Calculated properties

crystal & system & method & remark & Ga 1s XPS binding energy shift (initial-state approximation) referenced to the mean of all Ga sites in the defect-free film [eV] & initial-state Ga 1s core-level binding energy shift relative to the same atom in the defect-free structure [eV] \\
\hline
low-density amorphous InGaZnO4 (4.75 g/cm³) & Ga atom (neighbours O at 1.84, 1.88 and 1.92 Å; H at 1.53 Å; nearest metal In at 2.99 Å; 1.53 Å from the defect) at an O vacancy holding one H (charge -1; as H on metal; the missing O was bonded to 1 In, 1 Ga and 1 Zn; nearest metals In at 2.0 Å, Zn at 2.0 Å, Ga at 2.0 Å, Ga at 3.0 Å and Zn at 3.7 Å) & r2SCAN meta-GGA & not checked against measurements; a learned potential made the glass; it may ionize in a larger cell; metals trap two of the electrons, and in HSE06 such forms are almost never as stable as charge +1; without the cell's charged background, about 0.2 eV higher per unit of positive charge; with the core hole its sign may differ & -0.10 & -0.20 \\